Computed values

amorphous InGaZnO4 (a-InGaZnO4), O atom (bonded to 1 In and 2 Ga; 3.89 Å from the defect) at interstitial H (charge +1; as a hydroxyl; nearest metals Zn at 2.3 Å, Ga at 2.4 Å, Zn at 2.8 Å, In at 3.0 Å and Ga at 3.1 Å) by r2SCAN meta-GGA (remark: not checked against measurements; a learned potential made the glass; the structure isn't a minimum in HSE06; includes a lasting rearrangement of the glass; without the cell's charged background, about 0.2 eV higher per unit of positive charge; with the core hole its sign may differ) -> O 1s BE shift (initial state only) vs. mean O BE of the defect-free film 0.41 eV, ΔE_B(O 1s, initial state) with respect to the same site in the defect-free cell -0.15 eV